Formula	Space group	Functional	Result
Ca2TaN3	No. 64	r²SCAN	effective electron mass in the a direction 0.29 m0; electron mass parallel to the c-axis 0.58 m0; electron m* (∥ b) 1.3 m0
MnNbVO6	No. 8	r2SCAN+U	electron m* (∥ b) 1.5 m0; effective electron mass in the a direction 12 m0
Pb2B2O5	No. 1	r²SCAN	effective electron mass at 21° to the b* axis 0.74 m0; electron effective mass at 5° from the normal to the ab plane 1.2 m0; me* at 15° from a 3.1 m0
NaPuCl6	P-31m	r2SCAN+rVV10	electron effective mass in the ab plane 16 m0
InGaGeF6	No. 156	r2SCAN+rVV10	electron effective mass in the ab plane 1.1 m0; electron mass parallel to the c-axis 0.92 m0
BaZn2Si2O7	No. 63	r²SCAN	electron m* (∥ b) 0.42 m0; electron mass parallel to the c-axis 0.43 m0; effective electron mass in the a direction 0.44 m0
cerium oxide fluoride (CeOF)	No. 129	r2SCAN+U	electron effective mass in the ab plane 11 m0; electron mass parallel to the c-axis 19 m0
Zr2Pt2InSb	I-42d	r²SCAN	electron effective mass in the ab plane 1.0 m0; electron mass parallel to the c-axis 0.82 m0